DFT results

* surface reaction between MoF$_{6}$* and BH$_{2}$* giving MoF$_{5}$* and BH$_{2}$F* on molybdenum (111): harmonic transition-state theory on RPBE//rev-vdW-DF2 (remark: the path may rise further; only an estimate, as no saddle converged) log10 of the forward rate constant in s⁻¹ (200 °C, per site at unit coverages) 3.6, log10 of the forward rate constant in s⁻¹ (300 °C, per site at unit coverages) 4.9, log10 of the forward rate constant in s⁻¹ (400 °C, per site at unit coverages) 5.9, log10 of the backward rate constant in s⁻¹ (300 °C, per site at unit coverages) 0.0
* reaction CoCp2* + O* → Co(Cp)* + cyclo[CH(O)CHCHCHCH]* on Co(0001): harmonic transition-state theory on rev-vdW-DF2 (remark: this method missed its lab check on barriers; only an estimate, as no saddle converged) log10 of the forward rate constant in s⁻¹ (200 °C, per site at unit coverages) 0.8, log10 of the forward rate constant in s⁻¹ (300 °C, per site at unit coverages) 2.8, log10 of the forward rate constant in s⁻¹ (400 °C, per site at unit coverages) 4.2, log10 of the backward rate constant in s⁻¹ (300 °C, per site at unit coverages) -0.6
* bond-breaking step N$_{2}$H$_{4}$* → NH$_{2}$NH* + H* on fluorine-precovered rhodium (111), 11.9 F nm⁻², 1.01 nm² cell: harmonic transition-state theory on rev-vdW-DF2 (remark: this method missed its lab check on clean surfaces' barriers; a lower path, on which other bonds change too, may exist) log10 of the forward rate constant in s⁻¹ (200 °C) -9.6, log10 of the forward rate constant in s⁻¹ (300 °C) -5.5, log10 of the forward rate constant in s⁻¹ (400 °C) -2.7, log10 of the backward rate constant in s⁻¹ (300 °C, per site at unit coverages) 2.6
* *CHCHCHCHCH → *CHCHCHCHC + *H on Mo$_{5}$Si$_{3}$(110) (Si-terminated): harmonic transition-state theory on rev-vdW-DF2 (remark: this method missed its lab check on barriers) log10 of the forward rate constant in s⁻¹ (200 °C) 4.0, log10 of the forward rate constant in s⁻¹ (300 °C) 5.7, log10 of the forward rate constant in s⁻¹ (400 °C) 6.8, log10 of the backward rate constant in s⁻¹ (300 °C, per site at unit coverages) 5.3
* the reaction Ir(EtCp)(chd)* + O* → Ir(cyclo[C(CHCH3)CHCHCHCH])(chd)* + OH* on Ir(211) precovered with 7.7 O per nm², 1.82 nm² cell, chd: 1,3-cyclohexadiene: harmonic transition-state theory on rev-vdW-DF2 (remark: this method missed its lab check on clean surfaces' barriers; an adsorbate's ring lies on the surface, and has nearly left its metal; may be too fast, as any rise to the separated fragments isn't counted) log10 of the forward rate constant in s⁻¹ (200 °C, per site at unit coverages) -2.0, log10 of the forward rate constant in s⁻¹ (300 °C, per site at unit coverages) 0.6, log10 of the forward rate constant in s⁻¹ (400 °C, per site at unit coverages) 2.5
* SiH$_{4}$(a) → SiH$_{3}$(a) + H(a) on Si-terminated NiSi$_{2}$(111) predosed to a coverage of 7.8 Cl atoms/nm², 1.15 nm² cell: harmonic transition-state theory on r2SCAN+rVV10//rev-vdW-DF2 (remark: the same calculation in rev-vdW-DF2 missed its lab check on clean surfaces' barriers; the surface itself rearranges; the layer rearranges into a higher form than its reference, and a lower one may exist) log10 of the forward rate constant in s⁻¹ (200 °C) -8.4, log10 of the forward rate constant in s⁻¹ (300 °C) -5.0, log10 of the forward rate constant in s⁻¹ (400 °C) -2.7, log10 of the backward rate constant in s⁻¹ (300 °C, per site at unit coverages) 6.4, log10 of the reaction probability per collision from the gas (300 °C, if the layer doesn't block it) -17.2
* step Pt(C8H12)* → Pt(cyclo-CH$_{2}$CH$_{2}$CHCHCH$_{2}$CHCHCH)* + H* on Pt(111), cod: 1,5-cyclooctadiene: harmonic transition-state theory on optB88-vdW//rev-vdW-DF2 (remark: the same calculation in rev-vdW-DF2 missed its lab check on barriers) log10 of the forward rate constant in s⁻¹ (200 °C) 2.5, log10 of the forward rate constant in s⁻¹ (300 °C) 4.3, log10 of the forward rate constant in s⁻¹ (400 °C) 5.6, log10 of the backward rate constant in s⁻¹ (300 °C, per site at unit coverages) 7.2
* elementary step Ru(acac)2(CO)$_{2}$(ads) → Ru(acac)(CO)$_{2}$(ads) + acac(ads) on B-precovered Ru(0001) (23.9 B/nm²), 1.59 nm² cell, acac: acetylacetonate: harmonic transition-state theory on rev-vdW-DF2 (remark: this method missed its lab check on clean surfaces' barriers; the surface itself rearranges; the search may have missed a lower arrangement of the layer; only an estimate, as no saddle converged; may be too fast, as any rise to the separated fragments isn't counted) log10 of the forward rate constant in s⁻¹ (200 °C) -6.7, log10 of the forward rate constant in s⁻¹ (300 °C) -3.4, log10 of the forward rate constant in s⁻¹ (400 °C) -1.0, log10 of the reaction probability per collision from the gas (300 °C) -7.9